- α-quartz SiO2(0001) with 9.7 geminal silanols per nm², etch step (*O)SiCl3 + HCl(g) + H2O(g) → *OH + H2O(g) + SiCl4(g) (HCl breaking the last Si-O back bond, with H2O as the proton's relay; once the site has reacted with 1 HCl), 1.44 nm² cell: r2SCAN+rVV10 (remark: not checked against measurements; a proton is already shared or passed in the adsorbed state) co-adsorption energy of the two reactant molecules (negative if bound) -1.18 eV